La2Pd3NiGa2 (space group P3m1), neutral Pd interstitial, 32-atom cell | DFT-PBEsol (remark: doubtful: a label or description may not fit the structure that was computed) | density of states within about 0.4 eV of the Fermi level 0.592 states/eV per atom
Au3Ag5In4 (space group P3m1), neutral In-on-Ag antisite (next to 12 Ag), 48-atom cell, from the pure elements | DFT-r2SCAN | defect formation energy -0.4 eV
K₂AuAgO₄ (space group Amm2, #38), neutral vacant gold site, 32-atom supercell | MVS (remark: doubtful) | computed widest gap near the Fermi level 0.342 eV
AgInBi (space group Immm), (100) surface, 8.3 Å film | DFT-HSE06 | computed band gap 0.0 eV
Y₂ScAlN₄ (space group I4̄, #82), substitutional oxygen on the nitrogen site, 25% O substitution | DFT (LDA) | computed widest gap near the Fermi level 1.664 eV | computed gap between filled and empty levels 0.000 eV
chalcopyrite copper thiogallate | DFT-HSE06 | computed widest gap near the Fermi level 2.150 eV | computed gap between filled and empty levels 2.150 eV; vs experiment: band gap 2.5 eV (chalcopyrite)
gadolinium scandium oxide (space group P2₁/m, #11) | DFT-PBEsol | elastic Debye temperature 390.1 K
potassium plumbite (space group P1̄, #2), substitutional fluorine on the oxygen site (site 1 of 4), 1/16 substitution | AK13 (remark: doubtful: the result may have an error that comes from the set-up or the analysis) | largest spin moment on one atom 0.254 μB
Mg₃RhGa₂ (space group Immm, #71), (010) slab, 8.8 Å thin film | DFT-PBEsol | density of states within about 0.2 eV of the Fermi level 0.479 states/eV per atom
TaCo2Al (space group Fm-3m), Re substituting for Ta, 1 in 8 | DFT-r2SCAN | density of states within about 0.4 eV of the Fermi level 0.205 states/eV per atom | spin polarisation near the Fermi level 95.55 % | net spin moment of the cell 18 μB | largest spin moment on one atom 1.278 μB
Ag₂CuSnSe₄ (space group I4̄, #82) | HSEsol | density of states within about 0.2 eV of the Fermi level 0.523 states/eV per atom
FeCo₃Pd₂ (space group P3̄m1, #164), (101̄0) slab, 9.1 Å thin film | DFT-PBEsol | density of states within about 0.2 eV of the Fermi level 1.080 states/eV per atom | spin polarisation near the Fermi level -67.75 % | largest spin moment on one atom 2.714 μB
Co₂Pt (space group Pnma, #62), neutral vacant cobalt site (site 2 of 2), 24-atom supercell | r2SCAN+rVV10 | density of states within about 0.4 eV of the Fermi level 0.814 states/eV per atom | spin polarisation near the Fermi level -70.70 % | net spin moment of the cell 32.75 μB | largest spin moment on one atom 2.156 μB
GeSi₈C (space group Imm2, #44) | DFT-r2SCAN | density of states within about 0.4 eV of the Fermi level 0.043 states/eV per atom
MgHg₂Se₃ (space group Imm2, #44) | DFT-r2SCAN | hole mass (harmonic mean over directions) 0.163 m_e
TlPbBr₃ (space group Cmcm, #63), substitutional sulfur on the bromine site (2-fold site), 1/18 substitution | RS-DDH | computed widest gap near the Fermi level 1.731 eV | computed gap between filled and empty levels 1.704 eV | net spin moment of the cell 1 μB | largest spin moment on one atom 0.251 μB